Within HSE06, rhombohedral PdNi2Si4 (space group No. 166) is found to have a calculated band gap of 0.0 eV.